Calculated properties

At the DFT-r2SCAN level, L12 Ni3Sn (Pm-3m) (ε_[001] = -2.4%, uniaxial) shows a Fermi velocity averaged over the Fermi surface of 1.598 10⁵ m/s, an elastic strain energy of 3.761 meV/atom and a σ_uniaxial (tensile > 0) of -3.965 GPa.

At the DFT-r2SCAN level, TiAu2Al (P4/mmm) shows a mean density of states in a window of roughly ±0.2 eV centred on EF of 0.491 states/eV per atom, a Fermi velocity averaged over the Fermi surface of 5.959 10⁵ m/s, a spin polarization around the Fermi energy of 19.03 % and a maximum site-projected spin moment of 0.928 μ_B.

According to rVV10, CH3Br (P2_1/c) has an electron effective mass of 1.39 m0.

At the DFT-PBEsol level, MgSn3 (Pm-3m) (on the lattice of LaSn3) shows a frequency of the lowest Γ-point optical mode (negative values denote imaginary frequencies) of 27.48 cm^-1.

According to DFT-r2SCAN, La6GeBi2 (Amm2) has a ρ_calc of 7.405 g/cm3, an average nearest-neighbour interatomic distance of 3.171 Å, a unit cell dimension a of 4.551 Å, a lattice parameter b of 15.13 Å, a unit-cell parameter c of 8.623 Å and an avg. NN distance at the Bi site (9 neighbors) of 3.461 Å.

At the HSEsol level, CoOF (P4_12_12) (remark: not the ground state) shows a magnetization M of 0.67 Bohr magnetons per atom.

At the DFT-r2SCAN level, rock-salt HgO (Fm-3m) (started as I4/mmm) shows an optical reflectivity at a wavelength of 589 nm of 28.77 %, a RI at 589 nm of 2.843, an optical extinction coefficient at a wavelength of 589 nm of 1.094, a RI at 193 nm of 1.382 and an optical extinction coefficient at a wavelength of 193 nm of 1.422. Experimentally, HgO (montroydite, Pnma) has a refractive index of 2.5 (at 589 nm).

According to DFT-HSE06, Mo2As2P (Imm2) (Imm2 site ordering, fraction of unlike pairs = 10%) has a theoretical energy band gap of 0.00 eV.

According to HISS, CaNbS3 (Pm-3m) has a mean density of states in a window of roughly ±0.2 eV centred on EF of 0.221 states/eV per atom.

At the EAM (force field) level, Co2Ni2Cu3 (Imm2) (ε_[001] = -1.5%, uniaxial) shows a volume of 11.3 A^3/atom.

At the r2SCAN-L level, BaAl2B2O7 (Cmcm) shows an electron effective mass of 0.47 m0.

According to SCAN, IrRhPt4Al8 (P2/m) has a mean density of states in a window of roughly ±0.4 eV centred on EF of 0.147 states/eV per atom.

At the WC level, V2Pt3 (Cmcm) shows a mean density of states in a window of roughly ±0.2 eV centred on EF of 1.014 states/eV per atom.

At the DFT (LDA) level, IrPtNi3Al5 (P4mm) (+2.4% biaxial strain parallel to (001)) shows a mean density of states in a window of roughly ±0.2 eV centred on EF of 0.357 states/eV per atom.

According to DFT-r2SCAN, gamma-Si3N4 (Fd-3m) (uniaxial [110] strain of +1.6%, laterally clamped) has an electron effective mass of 0.38 m0. As measured, Si3N4 (amorphous) has an electron mass of 0.5 m_e (film, approximate value).

At the MACE-MPA-0 (machine-learned potential) level, Hf3ZrS8 (Pmmm) shows a volume of 20.1 A^3/atom.